Calculated properties

1. amorphous HfO2 with 6.7 OH per nm², reaction [C2H3O2]* + Hf(NO3)4 → NO3* + [C2H3O2]Hf(NO3)3* at a full inhibitor layer of acetic acid (bound by AcOH + OH* → C2H3O2* + H2O; 6.7 per nm²), less one molecule per cell,, 1.19 nm² cell, gas at 10 Pa: transition-state theory on rev-vdW-DF2//r2SCAN+rVV10 (remark: not checked against measurements; from a constrained structure, not a true saddle; one patch of a glass that a learned potential made; the product can fall back, so it assumes a further step that takes 1 s; with estimated vibrations) log₁₀ of the net reaction rate per surface site (s⁻¹) at 150 °C, side reactions ignored -14.2, log₁₀ of the net reaction rate per surface site (s⁻¹) at 250 °C, side reactions ignored -14.5, log₁₀ of the net reaction rate per surface site (s⁻¹) at 350 °C, side reactions ignored -14.8
2. clean TiN(100), reaction [C6H6N]* + CCTBA → [C6H6N]Co2(CO)5(C6H10)* + CO (CCTBA = dicobalt hexacarbonyl tert-butylacetylene) at a full inhibitor layer of aniline (bound by aniline → C6H6N* + ½ H2; 4.5 per nm²), 1.78 nm² supercell, gas pressure 10 Pa: transition-state theory on rev-vdW-DF2//r2SCAN+rVV10 (remark: not checked against measurements; from a constrained structure, not a true saddle; the final products' energy is unknown; with estimated vibrations) log₁₀ of the net reaction rate per surface site (s⁻¹) at 150 °C, side reactions ignored -68.2, log₁₀ of the net reaction rate per surface site (s⁻¹) at 250 °C, side reactions ignored -55.6, log₁₀ of the net reaction rate per surface site (s⁻¹) at 350 °C, side reactions ignored -47.0
3. bare Cu(111), reaction [C2H3O2]* + HfI4 → I* + [C2H3O2]HfI3* at a full inhibitor layer of acetic acid (bound by AcOH → C2H3O2* + ½ H2; 6.7 per nm²), 1.48 nm² cell, gas at 10 Pa: transition-state theory on optB88-vdW//r2SCAN+rVV10 (remark: not checked against measurements; a product has no bond to the surface, and might desorb; from a constrained structure, not a true saddle; the top may be a constrained point on the way into the layer; with estimated vibrations) log₁₀ of the net reaction rate per surface site (s⁻¹) at 150 °C, side reactions ignored 0.7, log₁₀ of the net reaction rate per surface site (s⁻¹) at 250 °C, side reactions ignored 0.3, log₁₀ of the net reaction rate per surface site (s⁻¹) at 350 °C, side reactions ignored -0.5
4. methyl-terminated amorphous SiO2 with residual OH (2.8 Si-CH3 and 1.4 OH per nm²), a model of SiOCH, reaction O-[C3H9Si]* + SiH(NMe2)3 → O-SiH(NMe2)2* + [C3H9Si]NMe2 (SiH(NMe2)3 = tris(dimethylamino)silane) at a full inhibitor layer of (dimethylamino)trimethylsilane (bound by SiMe3(NMe2) + H* → SiC3H9* + C2H7N; 0.7 per nm²), 1.45 nm² supercell, gas pressure 10 Pa: transition-state theory on optB88-vdW//r2SCAN+rVV10 (remark: not checked against measurements; from a constrained structure, not a true saddle; one patch of a glass that a learned potential made; the slab may have a lower form; with estimated vibrations) log₁₀ of the net reaction rate per surface site (s⁻¹) at 150 °C, side reactions ignored -16.2, log₁₀ of the net reaction rate per surface site (s⁻¹) at 250 °C, side reactions ignored -13.8, log₁₀ of the net reaction rate per surface site (s⁻¹) at 350 °C, side reactions ignored -12.0